We ran DFT-r2SCAN on an O atom (neighbours In at 2.09 Å (which has 6 O), In at 2.10 Å (5 O), In at 2.22 Å (5 O); 2.62 Å from the defect) at an O vacancy holding one H (charge -1; as H on metal; the missing O was bonded to 3 In and 1 Zn; nearest metals In at 2.0 Å, In at 2.0 Å, Zn at 2.3 Å, In at 2.7 Å and Zn at 3.2 Å) in amorphous phase of In-Ga-Zn-O with 4:2:3 cation stoichiometry (remark: not checked against measurements; a learned potential made the glass; it may ionize in a larger cell; metals trap two of the electrons, and in HSE06 such forms are almost never as stable as charge +1; without the cell's charged background, about 0.2 eV higher per unit of positive charge; with the core hole its sign may differ) and found that its initial-state chemical shift of the O 1s binding energy from its mean in the defect-free film is -0.88 eV and its defect-induced initial-state shift in the O 1s binding energy of the same atom is -0.50 eV. We ran harmonic transition-state theory on optB88-vdW//rev-vdW-DF2 on the reaction Ni(Me-amd)2* → Ni(Me-amd)* + Me-amd* on Al/Ni-terminated NiAl(110) precovered with 2.4 Me-amd per nm² (1.64 nm² cell, Me-amd: N,N'-dimethylacetamidinate) (remark: the same calculation in rev-vdW-DF2 missed its lab check on clean surfaces' barriers; the barrier may be far too high, as the path may not begin at the reactant's lowest pose; the saddle has no imaginary mode on a rigid slab; any barrier to entering the layer is left out; may be too fast, as any rise to the separated fragments isn't counted) and found that its log10 of the reactive sticking coefficient at 300 °C, neglecting site blocking by the layer is 0.0. We ran RPBE//rev-vdW-DF2 on the reaction CHCHCHCCHCH* → CHCHCCHCCH* + H* on Rh(100) (remark: not checked against measurements) and found that its reaction energy with each species adsorbed separately is -0.10 eV. We ran optB88-vdW//rev-vdW-DF2 on the reaction Co(CH2CHCH2)(CO)3* → Co(CH2CHCH)(CO)3* + H* on Si-terminated CoSi2(111) precovered with 6.1 CH2CHCH2 per nm² (1.49 nm² cell) (remark: the same calculation in rev-vdW-DF2 missed its lab check on clean surfaces' barriers; the surface itself rearranges; it binds differently on the clean surface) and found that its transition-state destabilization relative to the clean surface, both energies referenced to the gas (positive = less stable) is 2.06 eV.